Calculated properties

PET-OMat-S (machine-learned potential) predicts that CdNi2Y (space group P63/mmc) has a minimum optical phonon frequency ω_min at the Γ point (imaginary modes negative) of 77.95 1/cm.
PET-OMat-S (machine-learned potential) gives GaSr3 (space group P4/mmm) a minimum optical phonon frequency ω_min at the Γ point (imaginary modes negative) of 47.11 1/cm.
MACE-MPA-0 (machine-learned potential) gives scheelite lutetium niobate (space group I41/a) a minimum optical phonon frequency ω_min at the Γ point (imaginary modes negative) of 101.7 1/cm.
PBEsol gives PdCoTi2 (space group P4/mmm) a minimum optical phonon frequency ω_min at the Γ point (imaginary modes negative) of 102.2 1/cm.
PET-MAD-S 1.6 (machine-learned potential) gives Pb5CdS2Se4 (space group P1) a minimum optical phonon frequency ω_min at the Γ point (imaginary modes negative) of 35.66 1/cm.
MACE-MPA-0+D3(BJ) (machine-learned potential) predicts that LiCuBi2O2S2 (space group P-4m2) has a minimum optical phonon frequency ω_min at the Γ point (imaginary modes negative) of 56.69 1/cm.
SevenNet-0 (machine-learned potential) gives VTi5C6 (space group C2/m) a minimum optical phonon frequency ω_min at the Γ point (imaginary modes negative) of 131.1 1/cm.
SevenNet-0 (machine-learned potential) predicts that Pt3Pd3Zn2 (space group Pmmm) has a minimum optical phonon frequency ω_min at the Γ point (imaginary modes negative) of 67.54 1/cm.